[PBEsol] Sr2ScO3Cl (space group P4/nmm), (100) surface, 6.1 Å film: specific surface energy = 0.86 J m-2
[PBEsol] tetragonal ordered Ga0.8Al0.2As (space group I-4m2), neutral arsenic monovacancy (site 1 of 3), 50-atom cell: calculated widest gap in the density of states around E_F = 0.610 eV, calculated occupied-unoccupied gap = 0.000 eV; vs measured: Ga0.8Al0.2As (alloy, F-43m): band gap 1.76 eV (film, low temperature, -400 mV bias, photocurrent onset)
[HSE06] triclinic VTi2Ta3C6 (space group P-1), neutral nitrogen interstitial, 24-atom cell: density of states N(E) averaged over approximately E_F ± 0.4 eV = 0.265 states/eV per atom
[PBEsol] AgAl3 (space group Pmmn), (010) surface, 6.0 Å film: specific surface energy = 1.16 J m-2
[r2SCAN] (101)-oriented tetragonal CoRh surface (space group P4/mmm), 10.5 Å film: specific surface energy = 2.06 J m-2
[r2SCAN+rVV10] (101)-oriented tetragonal Sn5GaMg4 surface (space group P4/mmm), 9.9 Å film: E_vac − E_F = 3.84 eV
[r2SCAN+rVV10] Ca4IrO6 (space group R-3c), Mo substituting for Ir, 1 in 4: substitution energy = -4.25 eV
[SevenNet-l3i5 (machine-learned potential)] orthorhombic La4PSb2As (space group Cmmm): enthalpy of formation = -1.38 eV atom⁻¹
[rev-vdW-DF2] 4H-lead iodide, bismuth on the lead site, 25% Bi (remark: doubtful): net magnetic moment of the simulation cell (spin only) = 0.153 μB, highest spin moment of any atom = 0.059 μB
[r2SCAN] (010)-oriented orthorhombic SnPb2S3 surface (space group Pmmn), 18.6 Å film: specific surface energy = 0.28 J m-2
[HSE06] trigonal In4Sr2Ba3 (space group P-3m1), potassium on the strontium site, 1 in 8 (remark: doubtful: it includes the strain energy of another functional's geometry): substitution energy = 0.96 eV
[HSE06] r-Al2Ti, magnesium on the aluminum site (next to 8 Al and 4 Ti), 1 in 16: density of states N(E) averaged over approximately E_F ± 0.4 eV = 0.326 states/eV per atom
[HSE06] TlNiO3 (space group Pnma), (001) surface, 7.8 Å film: net magnetic moment μ = 0.20 Bohr magnetons per atom
[r2SCAN] (11-20)-oriented rhombohedral GaCuNiLa surface (space group R3m), 8.4 Å film: E_vac − E_F = 3.63 eV
[optB88-vdW] tetragonal MoTaN (space group P4/nmm), calcium on the tantalum site, 1 in 8 (remark: doubtful: it includes the strain energy of another functional's geometry): substitution energy = -0.02 eV
[r2SCAN] trigonal ordered Ta0.25Nb1.75N (space group P3m1), boron on the nitrogen site (site 2 of 4), 1 in 16 (remark: doubtful): substitution energy = 0.88 eV
[r2SCAN+rVV10] CaTlTeI (space group R3m), sheet, 1 layer: cleavage energy = 0.33 J m-2
[PBEsol] Ca6RuO8 (space group Fm-3m), Ir substituting for Ru, 1 in 4: density of states N(E) averaged over approximately E_F ± 0.4 eV = 0.294 states/eV per atom, spin polarization near E_F = -64.90 %, net magnetic moment of the simulation cell (spin only) = 6.997 μB, highest spin moment of any atom = 1.351 μB
[HSE12] (110)-oriented double perovskite CaHe2ZrF6 surface, 6.0 Å film: ionization energy = 11.09 eV
[LDA] (100)-oriented tetragonal LaCaBa surface (space group P4/nmm), 9.8 Å film: density of states N(E) averaged over approximately E_F ± 0.2 eV = 1.736 states/eV per atom
[rev-vdW-DF2+U] wolframite-type indium vanadate, scandium on the vanadium site, 1 in 4: calculated occupied-unoccupied gap = 0.051 eV
[PBEsol] (010)-oriented orthorhombic ordered Hf0.5Zr0.5N surface (space group Pmmn), 9.0 Å film (remark: doubtful): density of states N(E) averaged over approximately E_F ± 0.2 eV = 0.394 states/eV per atom
[r2SCAN+D3(BJ)] Cd2ZnS2Te (space group P3m1), (11-20) surface, 4.1 Å film: specific surface energy = 0.32 J m-2
[r2SCAN+D3(BJ)] monoclinic RhTeBr (space group C2/m), freestanding sheet, 2 layers: EA = 4.43 eV